| Formula | Space group | System | Method | Remark | Result | experiment |
|---|---|---|---|---|---|---|
| FeVO4 (iron vanadium oxide) | #119 | neutral vanadium antisite on the iron site, calculated in a cell of 24 atoms | PBEsol | doubtful: the moment doesn't fit the electron count, so bands are partly filled on this k-mesh | net μ_spin per cell 4.371 μ_B; largest single-site spin moment (m_max) 3.355 μ_B | - |
| SrAl | Cmcm | neutral Al vacancy (4-fold site), 32-atom cell | r²SCAN+D3(BJ)-ATM | - | density of electronic states g(E) within roughly 0.4 eV on either side of the Fermi level 0.657 states/eV per atom | - |
| ScAgAs2 (scandium silver arsenide) | #129 | (101) face, 10.7 Å thick | LDA | doubtful: it includes the strain energy of another functional's geometry | surface energy γ 1.25 J/m^2 | - |
| intermetallic CoPt | - | (10-10) thin film, around 9 angstroms thick, outermost platinum swapped out for nickel | PBEsol | - | density of electronic states g(E) within roughly 0.2 eV on either side of the Fermi level 1.123 states/eV per atom; spin polarization near E_F -56.57 %; largest single-site spin moment (m_max) 1.948 μ_B | - |
| SiS2 | #33 | - | HSE06 | - | lattice constant a 5.895 Å; lattice constant b 7.877 Å; c-axis length 5.799 Å; ρ 2.275 g/cm^3; mean NN distance 2.127 Å; minimum nearest-neighbour distance 2.126 Å | SiS2 (Ibam): density = 2020 kg/m³, or 2.02 g/cm³ (298 K) |
| intermetallic Hf2Ni2Au(100) surface | #127 | 6.9 Å thick | PBEsol | - | density of electronic states g(E) within roughly 0.2 eV on either side of the Fermi level 0.665 states/eV per atom | - |
| intermetallic SrCa2Au3(110) surface | #123 | 12.9 Å thick | HSE06 | doubtful: it includes the strain energy of another functional's geometry | surface energy γ 0.58 J/m^2 | - |
| ScCd3InO6 (scandium cadmium indium oxide) | #160 | gold substitutional on cadmium (AuCd) (site 2 of 3), 1 of 12 replaced | r²SCAN | - | net μ_spin per cell 1 μ_B; largest single-site spin moment (m_max) 0.258 μ_B | - |